Simulation summary

We ran PBEsol on cubic Ge₅C₃ (P4̄3m) and found that its D_calc is 5.741 g cm⁻³, its average nearest-neighbor distance ⟨dNN⟩ is 2.086 angstrom, its a-axis length is 4.869 angstrom and its C-site bond length averaged over the 4 nearest neighbours is 2.060 angstrom. When HfSSe (R3m) (-2.4% uniaxial strain along [1-100]) is calculated with PET-OMat-S+D3(BJ) (machine-learned potential), the mean atomic volume is 22.4 Å3/atom.